Within PBE, CdSnO3 (C2/m) (+2.4% uniaxial strain along [010]) is found to have a me* of 0.19 mₑ.
Within PBEsol, SiO2 (Ima2) (-1% biaxial strain in the (001) plane) is found to have a me* of 0.60 mₑ. When SiO2 (amorphous) is measured, the electron mass is 0.5 m_e (film, tunnelling effective mass, thermally grown thin oxide, Fowler-Nordheim tunnelling).
Within PBE, Al₃InO₆ (R3, #146) (+2.4% equibiaxial strain in (0001)) is found to have a me* of 0.33 mₑ.
Within r2SCAN, rock-salt AgBr (Fm-3m) is found to have a me* of 0.22 mₑ. Experiment gives AgBr (Fm-3m) an electron mass of 0.29 m_e (weighted average over directions).
ScGe₂SbTe₅ (P3m1, #156) (+3% equibiaxial strain in (0001)) was studied in LDA (remark: doubtful: the gap is so narrow that the bands may be inverted), where its me* equals 0.22 mₑ.
rock salt silver chloride (Fm3̄m, #225) (+1% equibiaxial strain in (001)) was studied in PBEsol+D3(BJ), where its me* equals 0.25 mₑ. When unstrained AgCl (Fm-3m) is measured, the electron mass is 0.43 m_e.
SiGeO4 (P63mc) was studied in PBEsol, where its me* equals 0.47 mₑ.
Within LDA (VWN), Bi₂Pb₂Se₅ (P3̄m1, #164) (remark: doubtful: the gap is so narrow that the bands may be inverted) is found to have a me* of 0.13 mₑ.
Within PBE, Zn₅PbS₃Se₃ (P3m1, #156) (cell parameters taken from CdZn₅S₃Se₃) is found to have a me* of 0.83 mₑ.
Within BLYP, SnSi3O8 (P3m1) is found to have a me* of 0.80 mₑ.
alpha-silver orthovanadate (+3% (001) biaxial strain, out-of-plane dimension fixed) was studied in PBEsol, where its me* equals 1.69 mₑ.
Within RPBE, Cs₂PdBr₄ (cesium tetrabromopalladate(II)) (P4/mmm, #123) is found to have a me* of 1.46 mₑ.
Zn₂Cd₃Se₅ (R3m, #160) was studied in r2SCAN, where its me* equals 0.10 mₑ.
ScInSi₂O₇ (C2, #5) was studied in PBE, where its me* equals 0.54 mₑ.
AlGaPAs (P3m1, #156) (+1% (0001) biaxial strain, out-of-plane dimension fixed) was studied in GLLB-SC, where its me* equals 0.16 mₑ.
Within rev-vdW-DF2, Sn₅O₆ (P2₁/c, #14) (+1.2% uniaxial deformation along [001]) is found to have a me* of 0.67 mₑ.